GGA-PBEsol run on BiYO3 (0001) (space group #148), d_slab = 14.8 Å finished: surface energy per unit area = 1.13 J m⁻²
PET-MAD-S 1.6 (machine-learned potential) run on Ge2Bi3SbTe8 (space group P1), neutral Te-on-Bi antisite (site 1 of 3), 28-atom cell, from the pure elements (remark: doubtful: it includes the strain energy of another functional's geometry) finished: energy of formation = 1.34 eV
HSE06 hybrid DFT run on NiCoGe (110) (space group #26), d_slab = 10.0 Å (remark: doubtful) finished: E_vac − E_F = 4.71 eV
PBEsol+D3 run on CuInS2 (space group Pnma), (100) surface, 12.8 Å film finished: CBM depth below vacuum = 4.87 eV; vs observed: CuInS2 (chalcopyrite, I-42d): electron affinity 4.04 eV